{"formula": "a-Ga-Zn-O (cation ratio Ga:Zn = 1:1)", "case": "Zn atom (bonded to 4 O; 3.47 Å from the defect) (the lower in shift of 2 such) at an O vacancy holding one H (charge -1; as H on metal; the missing O was bonded to 2 Ga and 1 Zn; nearest metals Ga at 1.2 Å, Ga at 1.8 Å, Zn at 2.1 Å, Ga at 3.4 Å and Ga at 3.7 Å)", "xc": "r²SCAN", "remark": "not checked against measurements; a learned potential made the glass; metals trap two of the electrons; without the cell's charged background, about 0.2 eV higher per unit of positive charge; with the core hole its sign may differ", "initial-state ΔBE(Zn 1s) vs. the Zn mean in the defect-free film [eV]": -0.23, "Zn 1s binding energy shift in the initial-state approximation, relative to the same atom without the defect [eV]": -0.27}